First-principles data

| Compound | Symmetry | System | Functional | Offset ΔQ of the potential energy curve minima for charge states 0 and -1 [amu^½ Å] | Maximum ionic displacement between the 0 and -1 charge states [Å] |
|---|---|---|---|---|---|
| alpha-quartz SiO2 | P3221 | As on Si's site next to a vacancy of O, net spin 1 μB at charge 0 and 0 μB at charge -1 | HISS | 4.96 | 0.45 |
| monoclinic Ga2O3 | - | mercury substituting for gallium, on the Ga site with 6 O neighbours at a mean 2.00 Å, net spin 1 μB at charge 0 and 0 μB at charge -1 | r²SCAN | 2.93 | 0.16 |